Computed values

Sr2(O2)F2 (C2/m) by DFT (r2SCAN) => 2p orbital population per O atom (occupied states) 4.7, mean energy of the filled oxygen 2p states measured from the valence band edge -2.86 eV, 2p orbital population per F atom (occupied states) 5.8, mean energy of the filled fluorine 2p states measured from the valence band edge -4.24 eV
orthorhombic AsPt8Y2 (Amm2) by DFT (r2SCAN) => 4p orbital population per As atom (occupied states) 3.5, mean energy of the filled arsenic 4p states measured from the Fermi level -5.28 eV
monoclinic K2S6Sc2Zr (C2/m) by r2SCAN+rVV10 => 3p orbital population per K atom (occupied states) 6.0, mean energy of the filled potassium 3p states measured from the valence band edge -13.15 eV, 3d orbital population per Sc atom (occupied states) 1.6, 4d orbital population per Zr atom (occupied states) 2.5, 3p orbital population per S atom (occupied states) 4.9, mean energy of the filled sulfur 3p states measured from the valence band edge -2.00 eV
orthorhombic Au4Si4Sr3 (Immm) by DFT (r2SCAN) => 5d orbital population per Au atom (occupied states) 9.6, mean energy of the filled gold 5d states measured from the Fermi level -5.27 eV, 3p orbital population per Si atom (occupied states) 3.4, mean energy of the filled silicon 3p states measured from the Fermi level -2.94 eV
monoclinic cesium sodium hexacyanoferrate(III) (P2_1/c) by DFT (r2SCAN) => 2p orbital population per N atom (occupied states) 3.6, mean energy of the filled nitrogen 2p states measured from the valence band edge -2.76 eV
tetragonal Pt9Sc2Y (P4/mmm) by DFT (r2SCAN) => 4d orbital population per Y atom (occupied states) 2.2, mean energy of the filled yttrium 4d states measured from the Fermi level -3.39 eV, 3d orbital population per Sc atom (occupied states) 1.8, mean energy of the filled scandium 3d states measured from the Fermi level -3.09 eV, 5d orbital population per Pt atom (occupied states) 9.0, mean energy of the filled platinum 5d states measured from the Fermi level -3.26 eV
Sr5Rh2Zn5 (C2/m) by DFT (r2SCAN) => 4d orbital population per Rh atom (occupied states) 9.0, mean energy of the filled rhodium 4d states measured from the Fermi level -1.89 eV, 3d orbital population per Zn atom (occupied states) 10, mean energy of the filled zinc 3d states measured from the Fermi level -7.29 eV
tetragonal AlNSc2Y (P4/mmm) by DFT (r2SCAN) => 4d orbital population per Y atom (occupied states) 2.1, mean energy of the filled yttrium 4d states measured from the Fermi level -2.49 eV, 3d orbital population per Sc atom (occupied states) 1.7, mean energy of the filled scandium 3d states measured from the Fermi level -2.19 eV, 3p orbital population per Al atom (occupied states) 2.7, mean energy of the filled aluminum 3p states measured from the Fermi level -1.86 eV
PbGa2Br2Cl2 (C2/m) by r2SCAN+rVV10 => 6s orbital population per Pb atom (occupied states) 2.0, mean energy of the filled lead 6s states measured from the valence band edge -6.85 eV, 6p orbital population per Pb atom (occupied states) 1.3, 4s orbital population per Ga atom (occupied states) 1.9, mean energy of the filled gallium 4s states measured from the valence band edge -3.06 eV, 4p orbital population per Ga atom (occupied states) 0.9
rhombohedral AgSScSe (R3m) by DFT (r2SCAN) => 4d orbital population per Ag atom (occupied states) 9.8, mean energy of the filled silver 4d states measured from the valence band edge -3.47 eV, 3d orbital population per Sc atom (occupied states) 1.6, 4p orbital population per Se atom (occupied states) 4.9, mean energy of the filled selenium 4p states measured from the valence band edge -2.76 eV, 3p orbital population per S atom (occupied states) 4.9
tetragonal Cu15InZn4 (P4/mmm) by DFT (r2SCAN) => 3d orbital population per Cu atom (occupied states) 9.8, mean energy of the filled copper 3d states measured from the Fermi level -3.24 eV, 3d orbital population per Zn atom (occupied states) 10, mean energy of the filled zinc 3d states measured from the Fermi level -7.72 eV, 5s orbital population per In atom (occupied states) 1.3, mean energy of the filled indium 5s states measured from the Fermi level -6.57 eV
vacancy-ordered double perovskite cesium platinum iodide by r2SCAN+rVV10 => 5p orbital population per Cs atom (occupied states) 6.0, mean energy of the filled cesium 5p states measured from the valence band edge -7.39 eV, 5d orbital population per Pt atom (occupied states) 8.7, mean energy of the filled platinum 5d states measured from the valence band edge -3.61 eV, 5p orbital population per I atom (occupied states) 5.3, mean energy of the filled iodine 5p states measured from the valence band edge -1.62 eV